First-principles data

Task: estimate the MS-B86bl result for the (100) surface of YPt3As (I4mm) (8.0 Å film) (remark: doubtful: it includes the strain energy of another functional's geometry).
Answer: γ_surf 1.43 J/m²

Q: What does HSE06 give for Al2BPAs2 (11-20) (#156) (5.6-Å-thick slab)?
A: The calculated minimum vertical band gap is 0.840 eV.

Task: estimate the LAK result for a neutral missing Mg atom (v_Mg) in ordered Ba0.5Sr0.5Mg2 (#216) (24-atom supercell).
Answer: electronic density of states near the Fermi level (within about 0.4 eV) 0.772 states/eV per atom

Task: estimate the PBEsol result for Ba2Cu3Se2O2 (#139).
Answer: electronic density of states near the Fermi level (within about 0.2 eV) 0.243 states/eV per atom, Voigt–Reuss–Hill shear modulus 38.61 GPa, Young's modulus (Voigt–Reuss–Hill average) 98.08 GPa, C11 144.6 GPa, C12 55.85 GPa and C13 43.58 GPa

Task: estimate the r²SCAN+D4 result for SrAu2ZnGa (#119).
Answer: volume 21.3 Å3/atom

Q: What does r2SCAN give for In2Ga6As6BiP (#6)?
A: The formation energy is -0.33 eV/atom.

Q: What does HSE06 give for Si-site Fe (Fe_Si) in wurtzite-derived zinc silicon nitride (1 out of 8)?
A: The lattice parameter along the a axis is 5.288 Å, the cell length b is 6.255 Å, the unit-cell parameter c is 5.058 Å, the average bond length at the dopant site (4 nearest neighbors) is 1.872 Å and the volumetric strain based on volume per atom is 1.546 %.

Q: What does r2SCAN give for ordered BaSn0.75Ge2.25 (#8)?
A: The volume is 26.7 Å3/atom.

Q: What does PBEsol give for CaMnF6 (010) (#12) (14.3-Å-thick slab)?
A: The largest on-site spin moment is 2.475 Bohr magnetons.

Q: What does HSE06 give for a neutral Si vacancy in YPd2Si (P63/mmc) (32-atom cell, from the pure elements) (remark: doubtful: it includes the strain energy of another functional's geometry)?
A: The formation energy E_f is 2.49 eV.

Task: estimate the HISS result for Ca4PtBiO (I4mm).
Answer: electronic density of states near the Fermi level (within about 0.4 eV) 0.262 states/eV per atom

Task: estimate the r2SCAN result for a neutral missing P atom (v_P) (site 3 of 4) in In3Al3P4As2 (#156) (36-atom supercell) (remark: doubtful).
Answer: net spin magnetisation per cell 1 Bohr magnetons